First-principles data

DFT (PBEsol) predicts that 1 ML pseudomorphic Ru/Ta(110) (remark: the clean slab's structure differs between functionals; the added element's arrangement is assumed) has a d-band centre of top-layer Ru with respect to E$_F$ of -1.21 eV.